[HSE06 on r2SCAN geometries] amorphous InGaZnO_x (In/Ga/Zn molar ratio 4/1/1), In atom (bonded to 5 O; to 6 O without the defect; 2.41 Å from the defect) at an O vacancy holding two H (charge +2; as one H on metal and a hydroxyl; the missing O was bonded to 3 In and 1 Zn; nearest metals Zn at 1.9 Å, In at 2.1 Å, In at 2.2 Å, In at 2.4 Å and In at 3.6 Å) (remark: such values missed their lab check, which had only other elements; a learned potential made the glass; the sign means little, as η is near 1): ¹¹⁵In quadrupolar coupling constant C_Q = -203 MHz
[LAK on r2SCAN geometries] low-density amorphous InGaZnO4 (4.75 g/cm³), In atom (bonded to 5 O and 1 H; to 5 O without the defect; 2.25 Å from the defect) at an O vacancy holding one H (charge +1; as H on metal; the missing O was bonded to 2 Ga and 1 Zn; nearest metals Zn at 2.0 Å, Ga at 2.5 Å, Ga at 3.3 Å, In at 3.6 Å and In at 3.7 Å) (remark: such values missed their lab check, which had only other elements; a learned potential made the glass; includes a lasting rearrangement of the glass): ¹¹⁵In quadrupolar coupling constant C_Q = 145 MHz
[r2SCAN meta-GGA] In2O3 in the amorphous phase, In atom (bonded to 5 O at 2.08 to 2.22 Å), pristine structure from quench run 1 (remark: such values missed their lab check, which had only other elements; a learned potential made the glass): ¹¹⁵In quadrupolar coupling constant C_Q = 241 MHz, ηQ = 0.44
[r2SCAN meta-GGA] amorphous In-Ga oxide (In:Ga = 3:1), In atom (bonded to 6 O at 2.11 to 2.24 Å), defect-free, quenched sample 4 (remark: such values missed their lab check, which had only other elements; a learned potential made the glass): ¹¹⁵In quadrupolar coupling constant C_Q = 166 MHz, ηQ = 0.85
[LAK on r2SCAN geometries] amorphous InGaZnO_x (In/Ga/Zn molar ratio 3/1/1), In atom (neighbours O at 2.09, 2.10, 2.19, 2.22, 2.32 and 2.62 Å; nearest metal Zn at 2.98 Å; 3.04 Å from the defect) at interstitial H (charge +1; as a hydroxyl; nearest metals In at 2.6 Å, In at 2.6 Å, In at 3.0 Å, Ga at 3.2 Å and In at 3.8 Å) (remark: such values missed their lab check, which had only other elements; a learned potential made the glass): ¹¹⁵In quadrupolar coupling constant C_Q = 293 MHz, ηQ = 0.55
[r2SCAN meta-GGA] amorphous In-Zn oxide (In:Zn = 5:1), In atom (neighbours O at 2.00, 2.06, 2.10, 2.18 and 2.33 Å; nearest metal In at 3.24 Å; 2.87 Å from the defect) at interstitial H (charge +1; as a hydroxyl; nearest metals In at 2.5 Å, In at 2.6 Å, In at 2.7 Å, In at 2.9 Å and In at 3.0 Å) (remark: such values missed their lab check, which had only other elements; a learned potential made the glass): ¹¹⁵In quadrupolar coupling constant C_Q = -224 MHz, ηQ = 0.87
[r2SCAN meta-GGA] amorphous InGaZnO_x (In/Ga/Zn molar ratio 4/2/3), In atom (bonded to 5 O at 2.04 to 2.23 Å), pristine structure from quench run 2 (remark: such values missed their lab check, which had only other elements; a learned potential made the glass): ¹¹⁵In quadrupolar coupling constant C_Q = -158 MHz, ηQ = 0.84
[r2SCAN meta-GGA] amorphous InGaZnO_x (In/Ga/Zn molar ratio 10/1/1), In atom (with a share of the trapped electrons; neighbours O at 2.10, 2.13, 2.16 and 2.35 Å; nearest metal In at 2.83 Å; 3.87 Å from the defect) at interstitial H (charge -1; as a hydroxyl; nearest metals Ga at 2.4 Å, In at 2.8 Å, In at 3.0 Å, In at 3.1 Å and In at 3.1 Å) (remark: such values missed their lab check, which had only other elements; a learned potential made the glass; metals trap two of the electrons, and in HSE06 such forms are almost never as stable as charge +1; includes a lasting rearrangement of the glass): ¹¹⁵In quadrupolar coupling constant C_Q = 153 MHz, ηQ = 0.62
[LAK on r2SCAN geometries] amorphous In-Ga-Zn oxide (In:Ga:Zn = 2:1:1), In atom (bonded to 6 O; 3.12 Å from the defect) at interstitial H (charge -1; as a hydroxyl; nearest metals In at 2.8 Å, In at 2.8 Å, In at 2.9 Å, In at 3.0 Å and In at 3.1 Å) (remark: such values missed their lab check, which had only other elements; a learned potential made the glass; it may ionize in a larger cell; metals trap two of the electrons, and in HSE06 such forms are almost never as stable as charge +1; includes a lasting rearrangement of the glass): ¹¹⁵In quadrupolar coupling constant C_Q = 343 MHz
[r2SCAN meta-GGA] amorphous InGaZnO_x (In/Ga/Zn molar ratio 2/2/1), In atom (bonded to 5 O at 2.06 to 2.28 Å), pristine structure from quench run 3 (remark: such values missed their lab check, which had only other elements; a learned potential made the glass): ¹¹⁵In quadrupolar coupling constant C_Q = -179 MHz, ηQ = 0.49
[LAK on r2SCAN geometries] amorphous In-Zn oxide (In:Zn = 2:1), In atom (bonded to 6 O at 2.11 to 2.44 Å), defect-free, quenched sample 2 (remark: such values missed their lab check, which had only other elements; a learned potential made the glass): ¹¹⁵In quadrupolar coupling constant C_Q = 299 MHz
[HSE06 on r2SCAN geometries] amorphous In-Ga oxide (In:Ga = 1:1), In atom (bonded to 6 O and 1 H; to 6 O without the defect; 2.33 Å from the defect) at interstitial H (charge -1; as H on metal; nearest metals In at 1.9 Å, In at 2.3 Å, In at 2.7 Å, In at 3.2 Å and Ga at 3.4 Å) (remark: such values missed their lab check, which had only other elements; a learned potential made the glass; usually not the lowest form at this charge): ¹¹⁵In quadrupolar coupling constant C_Q = -185 MHz
[LAK on r2SCAN geometries] amorphous InGaZnO_x (In/Ga/Zn molar ratio 2/1/2), In atom (bonded to 5 O; 3.88 Å from the defect) at an O vacancy (charge 0; the missing O was bonded to 1 In, 1 Ga and 2 Zn; nearest metals Zn at 1.6 Å, Ga at 1.8 Å, Zn at 1.8 Å, In at 2.9 Å and Zn at 3.4 Å) (remark: such values missed their lab check, which had only other elements; a learned potential made the glass): ¹¹⁵In quadrupolar coupling constant C_Q = 204 MHz
[HSE06 on r2SCAN geometries] amorphous In-Ga-Zn oxide (In:Ga:Zn = 5:1:6), In atom (bonded to 6 O; to 5 O without the defect; 2.49 Å from the defect) at interstitial H (charge -1; as a hydroxyl; nearest metals In at 2.5 Å, In at 2.6 Å, Zn at 2.6 Å, Zn at 2.7 Å and In at 2.9 Å) (remark: such values missed their lab check, which had only other elements; a learned potential made the glass; it may ionize in a larger cell; metals trap two of the electrons, and in HSE06 such forms are almost never as stable as charge +1; includes a lasting rearrangement of the glass): ¹¹⁵In quadrupolar coupling constant C_Q = 159 MHz
[LAK on r2SCAN geometries] amorphous In-Ga oxide (In:Ga = 2:1), In atom (bonded to 5 O at 2.02 to 2.22 Å), defect-free, quenched sample 1 (remark: such values missed their lab check, which had only other elements; a learned potential made the glass): ¹¹⁵In quadrupolar coupling constant C_Q = 282 MHz
[LAK on r2SCAN geometries] amorphous InGaZnO_x (In/Ga/Zn molar ratio 2/1/3), In atom (bonded to 4 O; 3.60 Å from the defect) at interstitial H (charge -1; as H on metal; nearest metals Ga at 1.7 Å, Zn at 2.0 Å, Zn at 2.4 Å, Zn at 2.8 Å and Zn at 3.2 Å) (remark: such values missed their lab check, which had only other elements; a learned potential made the glass; usually not the lowest form at this charge; the sign means little, as η is near 1): ¹¹⁵In quadrupolar coupling constant C_Q = -205 MHz